Computed values

amorphous Ge28Sb17Se55 by r2SCAN+rVV10 (remark: a learned potential made the glass; this method failed its lab check; its conductivities tend to be low) -> vibrational thermal conductivity at 100 K in the Allen–Feldman model 0.151 W m⁻¹ K⁻¹, vibrational thermal conductivity at 150 K in the Allen–Feldman model 0.160 W m⁻¹ K⁻¹, vibrational thermal conductivity at 200 K in the Allen–Feldman model 0.165 W m⁻¹ K⁻¹, vibrational thermal conductivity at 250 K in the Allen–Feldman model 0.167 W m⁻¹ K⁻¹, vibrational thermal conductivity at 400 K in the Allen–Feldman model 0.169 W m⁻¹ K⁻¹, vibrational thermal conductivity at 500 K in the Allen–Feldman model 0.169 W m⁻¹ K⁻¹
a-O9Si91 (2.122 g/cm3) by r2SCAN+rVV10 (remark: a learned potential made the glass; this method failed its lab check; its conductivities tend to be low) -> vibrational thermal conductivity at 100 K in the Allen–Feldman model 0.415 W m⁻¹ K⁻¹, vibrational thermal conductivity at 150 K in the Allen–Feldman model 0.542 W m⁻¹ K⁻¹, vibrational thermal conductivity at 200 K in the Allen–Feldman model 0.612 W m⁻¹ K⁻¹, vibrational thermal conductivity at 250 K in the Allen–Feldman model 0.652 W m⁻¹ K⁻¹, vibrational thermal conductivity at 400 K in the Allen–Feldman model 0.704 W m⁻¹ K⁻¹, vibrational thermal conductivity at 500 K in the Allen–Feldman model 0.718 W m⁻¹ K⁻¹